HSE06+D3 gives AlSBr in No. 12 a theoretical minimum direct band gap of 4.376 eV and an energy per atom referenced to the P21/m structure of -5.80 meV atom⁻¹.
HSE03 gives CsCN₅O₂ in No. 9 (using the RbCN₅O₂ cell parameters) a theoretical minimum direct band gap of 4.165 eV.
PBEsol predicts that Mg₃S₂Te in No. 164 (remark: doubtful: the gap is so narrow that the bands may be crossed or inverted) has a theoretical minimum direct band gap of 0.886 eV.
evGW0@r2SCAN gives MgGaF₅ in No. 15 ((100) plane strained biaxially by -2.4%) a theoretical minimum direct band gap of 10.78 eV.